## Ga2TeSe [P63mc, hexagonal], two-dimensional crystal, 1L
DFT (LDA) results
remark: doubtful
ionization energy: 5.21 eV

## strontianite (SrCO3), (001) face, 12.8 Å thick film
PBE+D3 results
ionization energy: 4.06 eV

## AlGaSb2 [R3m, rhombohedral], (11-20) face, 4.3 Å thick film
DFT (LDA) results
ionization energy: 5.00 eV

## Si2P2S [Cmc21, orthorhombic], (010) face, 12.5 Å thick film
DFT (PBE) results
ionization energy: 5.49 eV